Simulation summary

According to r²SCAN+rVV10, BaMnAsF (P4/nmm) has a magnetic moment of 0.00 μB per atom. According to r²SCAN, MnZnGe (P4/nmm) has a volume of 15.5 Å³ per atom. At the HSE level, Sc7TaW12O48 (P1) shows a calculated band gap of 0.54 eV. At the r²SCAN+rVV10 level, GdRuO4 (C2/c) shows a bulk modulus of 170 GPa.